Calculated properties

According to LC-ωPBE-D3(BJ)/SMD//B3LYP-D4, the aqueous Si(SiH3)2(OH)-GeH3 + OH⁻ reaction (Si–Ge cleavage, SiGe cluster model) (adduct-free direct pathway, 1 M etchant, 3 added explicit waters) (remark: this method missed its lab check; ωB97M-V's barriers for Ge and SiGe are far above those from measured etch rates) has a ΔG‡(25 °C, largest rise from reactants or any earlier minimum) of 61.3 kJ/mol and a decadic logarithm of the Eyring–Polanyi rate per bond in s⁻¹ at 25 °C with etchant at 1 mol dm⁻³ of 2.1.